{"compound": "HCOOH adsorbate on Ru(0001) predosed with 1.3 hfac per square nanometre", "system": "1.59 nm² cell, hfac: hexafluoroacetylacetonate", "method": "rev-vdW-DF2", "remark": "an adsorbed state may be short-lived", "closest O(ads)–Ru(surf) contact [angstrom]": 2.17, "longest O-C bond length in the adsorbate [angstrom]": 1.29, "r(C–H) within the adsorbate [angstrom]": 1.10, "r(O–H) within the adsorbate [angstrom]": 1.03}